Simulation summary

| crystal | system | functional | remark | log10 of the uptake rate on H-terminated Si(110) over that on SiO2 (400 °C) | log10 of the uptake rate on H-terminated Si(110) over that on SiO2 (500 °C) | log10 of the uptake rate on H-terminated Si(110) over that on SiO2 (600 °C) |
|---|---|---|---|---|---|---|
| Si(110), with one H on each top Si atom versus amorphous SiO2 with 4.1 OH per nm² | initial uptake of Si2H6 with no inhibitor, precursor pressure of 10 Pa | transition-state theory on ωB97M-V//r2SCAN+rVV10 (no better than guessing on published processes) | r2SCAN+rVV10 missed its lab check on sticking probabilities; first steps on ideal surfaces, not a film's selectivity; one patch of a glass that a learned potential made; the slab has a lower form; this approach missed its lab check on selectivity | -8.0 | -6.8 | -5.9 |